Computed values

Crystal, Space group, Case, Functional, Result, experimental value
zincblende CdS, F-43m, "Re incorporated on the Cd sublattice (Re_Cd), 1-in-16 replacement", LDA, calculated widest band gap in the vicinity of the Fermi level 1.036 eV; calculated E_gap (HOMO-LUMO) 0.000 eV, "undoped CdS (sphalerite, F-43m): band gap 2.42 eV (298 K)"
trigonal CsP2RbZn2, P-3m1, "(11-20) surface, film thickness 10.2 Å", GGA-PBEsol, IP 3.44 eV, -
rhombohedral Hg3Se2Te2Zn, R3m, "(11-20) surface, film thickness 8.8 Å", GGA-PBEsol, IP 5.17 eV, -
TlCdBr3, Pnma, "(001) surface, 22.8 Å film", GGA-PBEsol, E_surf 0.10 J/m², -